First-principles data

Compound, Case, Theory, Remark, Result
"substrate-free HfO2 film 6 cation layers thick, cut parallel to the (001) plane of the tetragonal P42/nmc crystal", "top and bottom surfaces each with 2 H2O added per 25 Å², Miller indices of the 3.6 × 3.6 × 5.2 Å cell", r2SCAN+rVV10, "not checked against measurements; the film left that phase as it relaxed, and what it became depends on the search", "spacing between cation layers 1 and 2 (counted from the surface, mean of both faces) 2.668 Å; spacing between cation layers 2 and 3 (counted from the surface, mean of both faces) 2.653 Å; spacing between cation layers 3 and 4 (counted from the surface, mean of both faces) 2.654 Å"
"freestanding (011)-oriented ZrO2 thin film 8 cation layers thick, cut from the ferroelectric orthorhombic Pca2_1 phase", "polar c axis, 3 O replaced with F (2 F per O) on each face of a 38 Å² surface cell", r2SCAN+rVV10, not checked against measurements, spacing between cation layers 1 and 2 (counted from the polarization's positive face) 1.596 Å
"freestanding (210) film of orthorhombic TiO2 (brookite, space group Pbca) with a thickness of 4 cation layers", "top and bottom surfaces each with 7 H2O added per 73 Å², Miller indices of the 9.2 × 5.4 × 5.1 Å cell", r2SCAN+rVV10, not checked against measurements, "spacing between cation layers 1 and 2 (counted from the surface, mean of both faces) 3.501 Å; spacing between cation layers 2 and 3 (counted from the surface, mean of both faces) 3.501 Å"
a free-standing (101) film of 6 cation layers cut from rutile (P42/mnm) GeO2, "2×1 cell, with 1 × (O replaced by 2 Cl) on each face per 46 Å² cell", r2SCAN+rVV10, not checked against measurements, spacing between cation layers 1 and 2 (counted from the face with the higher vacuum level) 2.419 Å; spacing between cation layers 2 and 3 (counted from the face with the higher vacuum level) 2.410 Å; spacing between cation layers 3 and 4 (counted from the face with the higher vacuum level) 2.407 Å; spacing between cation layers 4 and 5 (counted from the face with the higher vacuum level) 2.414 Å; spacing between cation layers 5 and 6 (counted from the face with the higher vacuum level) 2.387 Å
free-standing 6-cation-layer (01-11) slab of hexagonal P-3m1 La2O3, "indexed using lattice parameters 3.9, 3.9 and 6.1 Å, applied biaxial strain of +2%, nothing adsorbed", r2SCAN+rVV10, not checked against measurements, "spacing between cation layers 1 and 2 (counted from the surface, mean of both faces) 2.857 Å; spacing between cation layers 2 and 3 (counted from the surface, mean of both faces) 2.914 Å; spacing between cation layers 3 and 4 (counted from the surface, mean of both faces) 2.891 Å"
"substrate-free Hf0.5Zr0.5O2 film 8 cation layers thick, cut parallel to the (100) plane of the tetragonal P42/nmc crystal", "indexed using lattice parameters 3.6, 3.6 and 5.2 Å, alternating planes of hafnium and zirconium, uptake of 1 HF per 37 Å² cell on each face", r2SCAN+rVV10, not checked against measurements; it may have no barrier to the lower form; only metastable, "spacing between cation layers 1 and 2 (counted from the surface, mean of both faces) 1.457 Å; spacing between cation layers 2 and 3 (counted from the surface, mean of both faces) 2.035 Å; spacing between cation layers 3 and 4 (counted from the surface, mean of both faces) 1.649 Å; spacing between cation layers 4 and 5 (counted from the surface, mean of both faces) 1.923 Å"